DFT results

| Formula | Space group | Theory | Remark | Mixing energy relative to Hf$_{2}$NbC$_{3}$ and Hf$_{2}$MoC$_{3}$ in the P$\bar{3}$m1 structure [meV/atom] |
|---|---|---|---|---|
| Hf$_{4}$NbMoC$_{6}$ | C2/m | DFT-r2SCAN | doubtful: the cell and its end members may not have kept one structure | 2.172 |